According to HSE06 hybrid DFT, SnSi3O8 [P1] (remark: doubtful: it includes the strain energy of another functional's geometry) has an energy relative to the composition-weighted average of SnO2 and SiO2 in their I-4 forms of 12.61 meV/atom.
At the MACE-MPA-0+D3(BJ) (machine-learned potential) level, SnSiO4 [No. 1] shows an energy relative to the composition-weighted average of SnO2 and SiO2 in their I-4 forms of 5.533 meV/atom.